Simulation summary

## CuCrO2 (No. 63), Pb atom occupying a Cu lattice site (Pb_Cu), sublattice concentration 1/8
WC results
remark: doubtful
net spin magnetisation per cell: 0.000 Bohr magnetons
highest spin magnetic moment among all atomic sites: 2.602 Bohr magnetons

## In6Ga2PtO8 (No. 225), Cd atom occupying an In lattice site (Cd_In), sublattice concentration 1/12
PBEsol results
remark: doubtful
net spin magnetisation per cell: 0.333 Bohr magnetons
highest spin magnetic moment among all atomic sites: 0.018 Bohr magnetons

## BaPtAs2O8 (No. 12), Sn atom occupying an As lattice site (Sn_As), sublattice concentration 1/6
SOGGA results
net spin magnetisation per cell: 1 Bohr magnetons
highest spin magnetic moment among all atomic sites: 0.305 Bohr magnetons

## In2Ga6Se7S (P3m1), As substituting for Se (site 3 of 7), 1 in 21
r²SCAN results
remark: doubtful
net spin magnetisation per cell: 0.125 Bohr magnetons
highest spin magnetic moment among all atomic sites: 0.035 Bohr magnetons

## MgCdTe2 (No. 1), Ga atom occupying a Cd lattice site (Ga_Cd) (site 1 of 2), sublattice concentration 1/8
PBEsol results
remark: doubtful: the moment doesn't fit the electron count, so bands are partly filled on this k-mesh
net spin magnetisation per cell: 0.829 Bohr magnetons
highest spin magnetic moment among all atomic sites: 0.185 Bohr magnetons

## Cu3In2GaSe6 (No. 5), Mn atom occupying a Cu lattice site (Mn_Cu) (site 2 of 4), sublattice concentration 1/6
LDA results
remark: doubtful: the moment doesn't fit the electron count, so bands are partly filled on this k-mesh
net spin magnetisation per cell: 4.374 Bohr magnetons
highest spin magnetic moment among all atomic sites: 3.894 Bohr magnetons

## SrV3O7 (No. 59), Fe atom occupying a vanadium lattice site (Fe_V) (10-fold site), Fe doping level: 16.7%
r²SCAN results
net spin magnetisation per cell: 9 Bohr magnetons
highest spin magnetic moment among all atomic sites: 3.590 Bohr magnetons

## Ga4Al3N7 (No. 160), C atom occupying a N lattice site (C_N) (site 7 of 7), C doping level: 4.76%
vdW-DF-cx results
remark: doubtful
net spin magnetisation per cell: 0.057 Bohr magnetons
highest spin magnetic moment among all atomic sites: 0.022 Bohr magnetons

## 2H β-GaSe, Fe atom occupying a Ga lattice site (Fe_Ga), sublattice concentration 1/16
r2SCAN+rVV10 results
net spin magnetisation per cell: 5 Bohr magnetons
highest spin magnetic moment among all atomic sites: 3.651 Bohr magnetons

## Hg3Te2Cl2 (No. 199), As atom occupying a Te lattice site (As_Te), sublattice concentration 1/8
rMS-RPBEl results
net spin magnetisation per cell: 0.998 Bohr magnetons
highest spin magnetic moment among all atomic sites: 0.233 Bohr magnetons

## InAlPAs (No. 25), neutral Al vacancy defect (Vac_Al) (next to 4 As), 32-atom supercell
vdW-DF2 results
remark: doubtful
net spin magnetisation per cell: 0.927 Bohr magnetons

## Ni2SiO4 spinel, Cd atom occupying a Ni lattice site (Cd_Ni), sublattice concentration 1/8
r2SCAN+rVV10 results
net spin magnetisation per cell: 14 Bohr magnetons
highest spin magnetic moment among all atomic sites: 1.667 Bohr magnetons

## BaCa2MgSi2O8 (P-3), Na substituting for Ca, 1 in 6
mBJ results
net spin magnetisation per cell: 1 Bohr magnetons
highest spin magnetic moment among all atomic sites: 0.276 Bohr magnetons

## Ca2SnO4 (No. 55), B atom occupying a Sn lattice site (B_Sn), sublattice concentration 1/4
MGGAC results
net spin magnetisation per cell: 1.001 Bohr magnetons
highest spin magnetic moment among all atomic sites: 0.460 Bohr magnetons

## InAl3P2As2 (P-4m2), neutral Al vacancy (next to 4 P), 32-atom cell
r2SCAN+rVV10 results
remark: doubtful
net spin magnetisation per cell: 0.185 Bohr magnetons
highest spin magnetic moment among all atomic sites: 0.034 Bohr magnetons

## RbScHgBr6 (P312), neutral Br vacancy, 27-atom cell
r²SCAN results
net spin magnetisation per cell: 1 Bohr magnetons
highest spin magnetic moment among all atomic sites: 0.387 Bohr magnetons